According to PET-MAD-S 1.6 (machine-learned potential), SiSn [Pm-3m] has an energy relative to the R3m phase of 474.2 meV atom⁻¹.
According to rSCAN, Pb2SSe [#38] (remark: doubtful: it includes the strain energy of another functional's geometry) has a formation enthalpy of -0.64 eV/atom.
According to PBE+D3(BJ), GaIn2Se3 [#12] (under biaxial strain of -4.5% in the (001) plane) has a V/N of 25.4 A^3/atom.
At the LDA level, Zr4S2Se3Te3 [P3m1] shows a V/N of 24.8 A^3/atom.
At the TPSS level, NiPtMnCo2Al5 [#6] shows a theoretical band gap of 0.00 eV.
At the PBE level, Hf5CN4 [#139] (-3% [110] uniaxial strain) shows an a of 3.178 angstrom, a lattice constant c of 22.98 angstrom, a density of 13.76 g cm⁻³, a nearest-neighbor distance averaged over all atoms of 2.208 angstrom, a shortest N–neighbor distance in the first coordination shell of 2.208 angstrom and a first-shell N bond distance (max.) of 2.327 angstrom.
At the rev-vdW-DF2 level, MgSnO2 [#129] shows a theoretical lowest direct bandgap of 2.260 eV.
At the PBEsol level, Ni3Pt3Pd2 [#47] (constrained to the Fe2Pt3Ni3 lattice) shows a magnetic moment per atom of 0.38 μB per atom.